Computed values

## VTaKO5 (C2/c, monoclinic)
r2SCAN+U results
shortest V–O bond length: 1.79 angstrom
shortest Ta–O bond length: 1.95 angstrom
shortest K–O bond length: 2.56 angstrom

## CaMn(HAsO4)2·2H2O (P-1)
r2SCAN+U+rVV10 results
shortest H–O bond length: 0.97 angstrom
shortest As–O bond length: 1.67 angstrom
shortest Mn–O bond length: 2.16 angstrom
shortest Ca–O bond length: 2.32 angstrom

## Ir2HfSc2 (P-3m1, trigonal)
DFT (r2SCAN) results
shortest Hf–Ir bond length: 2.74 angstrom
shortest Sc–Ir bond length: 2.79 angstrom

## C8H6ClNO4 (P-1)
r2SCAN+rVV10 results
shortest C–H bond length: 1.08 angstrom
shortest C–O bond length: 1.22 angstrom
shortest O–N bond length: 1.22 angstrom
d_NN(C–C): 1.38 angstrom
shortest C–Cl bond length: 1.72 angstrom

## Tl3FrCl8 (P-3m1, trigonal)
r2SCAN+rVV10 results
shortest Tl–Cl bond length: 2.43 angstrom
shortest Fr–Cl bond length: 3.57 angstrom

## CuPt4W (C2/m, monoclinic)
DFT (r2SCAN) results
shortest Pt–Cu bond length: 2.67 angstrom
shortest W–Pt bond length: 2.68 angstrom

## Pt3Pd (Cmmm, orthorhombic)
DFT (r2SCAN) results
d_NN(Pd–Pd): 2.77 angstrom
d_NN(Pt–Pt): 2.77 angstrom

## PdNiLa3 (P2_1/m, monoclinic)
DFT (r2SCAN) results
d_NN(Ni–Ni): 2.50 angstrom
shortest La–Ni bond length: 2.78 angstrom
shortest La–Pd bond length: 2.98 angstrom

## BiBa6Te2At3 (C2/m, monoclinic)
r2SCAN+rVV10 results
shortest Ba–Bi bond length: 3.43 angstrom
shortest Ba–Te bond length: 3.44 angstrom
shortest Ba–At bond length: 3.67 angstrom

## AlCaSi2 (P-3m1, trigonal)
DFT (r2SCAN) results
d_NN(Si–Si): 2.46 angstrom
shortest Al–Si bond length: 2.47 angstrom
shortest Ca–Si bond length: 3.01 angstrom

## Na3InU3Se8 (R-3m)
r2SCAN+rVV10 results
shortest In–Se bond length: 2.83 angstrom
shortest U–Se bond length: 2.89 angstrom
shortest Na–Se bond length: 2.99 angstrom

## Ba2Au2BiSb (P-6m2)
r2SCAN+rVV10 results
shortest Au–Bi bond length: 2.80 angstrom
shortest Au–Sb bond length: 2.80 angstrom
shortest Ba–Au bond length: 3.61 angstrom

## NiRh4ZnGa2 (P4/mmm)
DFT (r2SCAN) results
shortest Ni–Rh bond length: 2.56 angstrom
shortest Rh–Ga bond length: 2.56 angstrom
shortest Rh–Zn bond length: 2.59 angstrom

## Au4PdMn (C2/m, monoclinic)
DFT (r2SCAN) results
d_NN(Au–Au): 2.79 angstrom
shortest Mn–Au bond length: 2.79 angstrom
shortest Mn–Pd bond length: 2.80 angstrom

## NH4CsCl2 (I41/amd)
DFT (r2SCAN) results
shortest N–H bond length: 1.02 angstrom
shortest H–Cl bond length: 2.56 angstrom
shortest Cs–Cl bond length: 3.38 angstrom

## ZnCuZr2 (P4/mmm, tetragonal)
DFT (r2SCAN) results
shortest Zr–Cu bond length: 2.85 angstrom
shortest Zr–Zn bond length: 2.85 angstrom

## Co2RbSe3 (Cmcm, orthorhombic)
DFT (r2SCAN) results
shortest Co–Se bond length: 2.31 angstrom
shortest Rb–Se bond length: 3.54 angstrom

## Hf3NiAl2C (Fd-3m)
DFT (r2SCAN) results
shortest Hf–C bond length: 2.27 angstrom
shortest Ni–Al bond length: 2.56 angstrom

## V3Ba2F10 (C2/m, monoclinic)
r2SCAN+U results
shortest V–F bond length: 2.04 angstrom
shortest Ba–F bond length: 2.61 angstrom

## Mo2MgCaO8 (I-4m2, tetragonal)
DFT (r2SCAN) results
shortest Mo–O bond length: 1.76 angstrom
shortest Mg–O bond length: 2.20 angstrom
shortest Ca–O bond length: 2.25 angstrom

## LaAgIn3 (I4mm)
DFT (r2SCAN) results
shortest Ag–In bond length: 2.64 angstrom
shortest La–In bond length: 3.45 angstrom

## Ba2AgGaS4 (P21/c)
r2SCAN+rVV10 results
shortest Ga–S bond length: 2.26 angstrom
shortest Ag–S bond length: 2.50 angstrom
shortest Ba–S bond length: 3.13 angstrom

## OsY7Br12 (R-3, rhombohedral)
r2SCAN+rVV10 results
shortest Y–Os bond length: 2.66 angstrom
shortest Y–Br bond length: 2.82 angstrom

## BiRh3Mg3 (R-3m, rhombohedral)
DFT (r2SCAN) results
shortest Mg–Rh bond length: 2.70 angstrom
shortest Rh–Bi bond length: 2.72 angstrom